RPBE predicts that NbTaC₂ (P6̄m2, No. 187) ((0001) plane strained biaxially by -0.75%) has a calculated E_gap of 0.00 eV. DFT-PBEsol predicts that Si₂GeN₄ (P2₁/m, No. 11) has a lattice constant a of 7.742 Å, a lattice parameter b of 2.965 Å, a cell parameter along the c axis of 7.772 Å, a density of 3.959 g/cm³, a mean nearest-neighbour distance of 1.749 Å and a ∠(a, c) of the conventional cell of 119.6 degrees.